Calculated properties

binary-encounter-Bethe (BEB) theory on G0W0 levels//ωB97X-D3(BJ) gives gaseous POBr3 (name: tribromooxophosphorus) (remark: not checked against measurements) a total electron-impact ionization cross section at 100 eV of 15.4 Å², a total electron-impact ionization cross section at 200 eV of 11.9 Å², a total electron-impact ionization cross section at 500 eV of 6.82 Å² and a total electron-impact ionization cross section at 1000 eV of 4.09 Å².
binary-encounter-Bethe (BEB) theory on G0W0 levels//ωB97X-D3(BJ) predicts that gaseous SnOBr (name: bromooxotin) (remark: not checked against measurements) has a total electron-impact ionization cross section at 100 eV of 9.26 Å², a total electron-impact ionization cross section at 200 eV of 7.06 Å², a total electron-impact ionization cross section at 500 eV of 4.03 Å² and a total electron-impact ionization cross section at 1000 eV of 2.41 Å².
binary-encounter-Bethe (BEB) theory on G0W0 levels//ωB97X-D3(BJ) gives gaseous MnBr3 (name: manganese tribromide) (remark: not checked against measurements) a total electron-impact ionization cross section at 100 eV of 15.1 Å², a total electron-impact ionization cross section at 200 eV of 11.7 Å², a total electron-impact ionization cross section at 500 eV of 6.82 Å² and a total electron-impact ionization cross section at 1000 eV of 4.13 Å².
binary-encounter-Bethe (BEB) theory on G0W0 levels//ωB97X-D3(BJ) predicts that gaseous InMe(OH)2 (name: dihydroxo(methyl)indium) (remark: not checked against measurements) has a total electron-impact ionization cross section at 100 eV of 11.6 Å², a total electron-impact ionization cross section at 200 eV of 9.76 Å², a total electron-impact ionization cross section at 500 eV of 6.08 Å² and a total electron-impact ionization cross section at 1000 eV of 3.79 Å².
binary-encounter-Bethe (BEB) theory on G0W0 levels//ωB97X-D3(BJ) predicts that gaseous NbCl5(py) (name: pentachloro(pyridine)niobium) (remark: not checked against measurements) has a total electron-impact ionization cross section at 100 eV of 34.0 Å², a total electron-impact ionization cross section at 200 eV of 26.5 Å², a total electron-impact ionization cross section at 500 eV of 15.3 Å² and a total electron-impact ionization cross section at 1000 eV of 9.22 Å².
binary-encounter-Bethe (BEB) theory on G0W0 levels//ωB97X-D3(BJ) gives gaseous AlCl2(OSiMe3) (name: dichloro(trimethylsiloxo)aluminium) (remark: not checked against measurements) a total electron-impact ionization cross section at 100 eV of 22.4 Å², a total electron-impact ionization cross section at 200 eV of 17.5 Å², a total electron-impact ionization cross section at 500 eV of 10.1 Å² and a total electron-impact ionization cross section at 1000 eV of 6.06 Å².
binary-encounter-Bethe (BEB) theory on G0W0 levels//ωB97X-D3(BJ) predicts that gaseous CF2ClBr (name: bromochlorodifluoromethane) (remark: not checked against measurements) has a total electron-impact ionization cross section at 100 eV of 10.6 Å², a total electron-impact ionization cross section at 200 eV of 8.73 Å², a total electron-impact ionization cross section at 500 eV of 5.31 Å² and a total electron-impact ionization cross section at 1000 eV of 3.27 Å².
binary-encounter-Bethe (BEB) theory on G0W0 levels//ωB97X-D3(BJ) predicts that gaseous WO2H(OiPr) (name: hydrido(isopropoxo)dioxotungsten) (remark: not checked against measurements) has a total electron-impact ionization cross section at 100 eV of 17.5 Å², a total electron-impact ionization cross section at 200 eV of 14.5 Å², a total electron-impact ionization cross section at 500 eV of 8.81 Å² and a total electron-impact ionization cross section at 1000 eV of 5.41 Å².
binary-encounter-Bethe (BEB) theory on G0W0 levels//ωB97X-D3(BJ) gives gaseous AsO2I (name: iododioxoarsenic) (remark: not checked against measurements) a total electron-impact ionization cross section at 100 eV of 10.6 Å², a total electron-impact ionization cross section at 200 eV of 8.43 Å², a total electron-impact ionization cross section at 500 eV of 4.96 Å² and a total electron-impact ionization cross section at 1000 eV of 3.01 Å².
binary-encounter-Bethe (BEB) theory on G0W0 levels//ωB97X-D3(BJ) gives gaseous GaMe2(OSiH3) (name: dimethyl(siloxo)gallium) (remark: not checked against measurements) a total electron-impact ionization cross section at 100 eV of 14.9 Å², a total electron-impact ionization cross section at 200 eV of 12.0 Å², a total electron-impact ionization cross section at 500 eV of 7.28 Å² and a total electron-impact ionization cross section at 1000 eV of 4.51 Å².
binary-encounter-Bethe (BEB) theory on G0W0 levels//ωB97X-D3(BJ) predicts that gaseous SiMe(OH)3 (name: trihydroxy(methyl)silane) (remark: not checked against measurements) has a total electron-impact ionization cross section at 100 eV of 11.6 Å², a total electron-impact ionization cross section at 200 eV of 9.62 Å², a total electron-impact ionization cross section at 500 eV of 5.85 Å² and a total electron-impact ionization cross section at 1000 eV of 3.60 Å².
binary-encounter-Bethe (BEB) theory on G0W0 levels//ωB97X-D3(BJ) predicts that gaseous Co(O)H (name: hydridooxocobalt) (remark: not checked against measurements) has a total electron-impact ionization cross section at 100 eV of 5.54 Å², a total electron-impact ionization cross section at 200 eV of 4.96 Å², a total electron-impact ionization cross section at 500 eV of 3.32 Å² and a total electron-impact ionization cross section at 1000 eV of 2.14 Å².
binary-encounter-Bethe (BEB) theory on G0W0 levels//ωB97X-D3(BJ) gives gaseous LaCl3(AsH3) (name: (arsine)trichlorolanthanum) (remark: not checked against measurements) a total electron-impact ionization cross section at 100 eV of 20.2 Å², a total electron-impact ionization cross section at 200 eV of 15.2 Å², a total electron-impact ionization cross section at 500 eV of 8.55 Å² and a total electron-impact ionization cross section at 1000 eV of 5.09 Å².
binary-encounter-Bethe (BEB) theory on G0W0 levels//ωB97X-D3(BJ) predicts that gaseous PdOF (name: fluorooxopalladium) (remark: not checked against measurements) has a total electron-impact ionization cross section at 100 eV of 8.10 Å², a total electron-impact ionization cross section at 200 eV of 7.16 Å², a total electron-impact ionization cross section at 500 eV of 4.62 Å² and a total electron-impact ionization cross section at 1000 eV of 2.91 Å².
binary-encounter-Bethe (BEB) theory on G0W0 levels//ωB97X-D3(BJ) gives gaseous YCl3(SMe2) (name: trichloro(dimethyl sulfide)yttrium) (remark: not checked against measurements) a total electron-impact ionization cross section at 100 eV of 23.4 Å², a total electron-impact ionization cross section at 200 eV of 18.0 Å², a total electron-impact ionization cross section at 500 eV of 10.3 Å² and a total electron-impact ionization cross section at 1000 eV of 6.16 Å².
binary-encounter-Bethe (BEB) theory on G0W0 levels//ωB97X-D3(BJ) predicts that gaseous TiOBr2 (name: dibromooxotitanium) (remark: not checked against measurements) has a total electron-impact ionization cross section at 100 eV of 12.6 Å², a total electron-impact ionization cross section at 200 eV of 9.86 Å², a total electron-impact ionization cross section at 500 eV of 5.76 Å² and a total electron-impact ionization cross section at 1000 eV of 3.49 Å².
binary-encounter-Bethe (BEB) theory on G0W0 levels//ωB97X-D3(BJ) gives gaseous CuHCl (name: chlorohydridocopper) (remark: not checked against measurements) a total electron-impact ionization cross section at 100 eV of 7.14 Å², a total electron-impact ionization cross section at 200 eV of 6.05 Å², a total electron-impact ionization cross section at 500 eV of 3.91 Å² and a total electron-impact ionization cross section at 1000 eV of 2.50 Å².
binary-encounter-Bethe (BEB) theory on G0W0 levels//ωB97X-D3(BJ) predicts that gaseous MoO2Cl2(py) (name: dichlorodioxo(pyridine)molybdenum) (remark: not checked against measurements) has a total electron-impact ionization cross section at 100 eV of 26.6 Å², a total electron-impact ionization cross section at 200 eV of 21.5 Å², a total electron-impact ionization cross section at 500 eV of 12.8 Å² and a total electron-impact ionization cross section at 1000 eV of 7.78 Å².
binary-encounter-Bethe (BEB) theory on G0W0 levels//ωB97X-D3(BJ) gives gaseous AlMe2F (name: fluorodimethylaluminium) (remark: not checked against measurements) a total electron-impact ionization cross section at 100 eV of 9.89 Å², a total electron-impact ionization cross section at 200 eV of 7.97 Å², a total electron-impact ionization cross section at 500 eV of 4.73 Å² and a total electron-impact ionization cross section at 1000 eV of 2.88 Å².
binary-encounter-Bethe (BEB) theory on G0W0 levels//ωB97X-D3(BJ) predicts that gaseous C2F3 (name: trifluorovinyl radical) (remark: not checked against measurements) has a total electron-impact ionization cross section at 100 eV of 6.76 Å², a total electron-impact ionization cross section at 200 eV of 6.13 Å², a total electron-impact ionization cross section at 500 eV of 4.01 Å² and a total electron-impact ionization cross section at 1000 eV of 2.55 Å².